First-principles data

MgO, N on the O site neighboring a missing O atom, in its lowest form at each charge by r2SCAN (remark: the supercell may bias an open shell's anisotropy; not checked against measurements) -> biaxial strain coefficient of the defect formation energy ((001) plane, tensile positive), lowest value over all orientations, charge state 0 -88 meV/%, maximum dE_f/dε over defect orientations for biaxial tensile strain in the (001) plane, charge state 0 -68 meV/%, rate of change of the formation energy with uniaxial-stress tensile strain along [110], q = 0, lowest value over orientations -42 meV/%, highest slope of formation energy vs. tensile strain among defect orientations, uniaxial stress along [110], charge 0 -24 meV/%
rutile GeO₂ in P4₂/mnm, No. 136, F on the O site neighboring a missing Ge atom, in its lowest form at each charge by HSE06 (remark: the supercell may bias an open shell's anisotropy; not checked against measurements) -> slope of defect formation energy vs. (001) biaxial tensile strain, charge state -2, Fermi level at VBM -209 meV/%, strain derivative of the defect formation energy for uniaxial stress along [100] (tensile strain positive), charge state -2, EF at the VBM, minimum over defect orientations -69 meV/%, strain coefficient of the formation energy (tension positive) for uniaxial loading along [100] with free lateral relaxation, most positive over orientations, charge -2, Fermi level at EV -46 meV/%
InGaZnO₄ in P2/m, No. 10, Os on the Ga site, with its cations ordered, in its lowest form at each charge by DD-r²SCAN (remark: the supercell may bias an open shell's anisotropy; not checked against measurements) -> slope of defect formation energy vs. (001) biaxial tensile strain, charge state +2, Fermi level at VBM 42 meV/%, slope of defect formation energy vs. tensile strain, uniaxial stress along [100], charge +2, Fermi level at the valence band edge 1 meV/%
bixbyite In₂O₃ in Ia3̄, No. 206, Mo on the In site, in its lowest form at each charge by HSE06 (remark: not checked against measurements) -> lower bound over defect orientations of the formation energy change per unit tensile biaxial strain in the (001) plane, charge +3, Fermi level at VBM -30 meV/%, biaxial strain coefficient of the defect formation energy ((001) plane, tensile positive), highest value over all orientations, charge state +3, Fermi energy at the valence-band edge -5 meV/%, strain derivative of the defect formation energy for uniaxial stress along [110] (tensile strain positive), charge state +3, EF at the VBM, minimum over defect orientations -24 meV/%, strain coefficient of the formation energy (tension positive) for uniaxial loading along [110] with free lateral relaxation, most positive over orientations, charge +3, Fermi level at EV 3 meV/%
ordered Hf₀.₅Zr₀.₅O₂ in Pc, No. 7, W on the Hf site neighboring a H interstitial, an ordered alloy, in its lowest form at each charge by HSE06 (remark: the supercell may bias an open shell's anisotropy; not checked against measurements) -> slope of defect formation energy vs. (001) biaxial tensile strain, charge state +1, Fermi level at VBM 23 meV/%, slope of defect formation energy vs. tensile strain, uniaxial stress along [100], charge +1, Fermi level at the valence band edge -10 meV/%
anatase TiO₂, Ge on the Ti site, in its lowest form at each charge by r2SCAN (remark: the supercell may bias an open shell's anisotropy; not checked against measurements) -> slope of defect formation energy vs. (001) biaxial tensile strain, charge state +1, Fermi level at VBM 52 meV/%, strain derivative of the defect formation energy for uniaxial stress along [100] (tensile strain positive), charge state +1, EF at the VBM, minimum over defect orientations 11 meV/%, strain coefficient of the formation energy (tension positive) for uniaxial loading along [100] with free lateral relaxation, most positive over orientations, charge +1, Fermi level at EV 31 meV/%
θ-Al2O3 in C2/m, Si on Al's site next to a vacancy of O, in its lowest form at each charge by DD-r²SCAN (remark: the supercell may bias an open shell's anisotropy; not checked against measurements) -> dE_f/dε for biaxial strain in the (001) plane, tension positive, q = 0 74 meV/%, strain derivative of the defect formation energy under uniaxial tension along [100], charge state 0 -38 meV/%
monoclinic Ga₂O₃, Os on the Ga site, in its lowest form at each charge by HSE06 (remark: the supercell may bias an open shell's anisotropy; not checked against measurements) -> slope of defect formation energy vs. (001) biaxial tensile strain, charge state +2, Fermi level at VBM -52 meV/%, slope of defect formation energy vs. tensile strain, uniaxial stress along [100], charge +2, Fermi level at the valence band edge 9 meV/%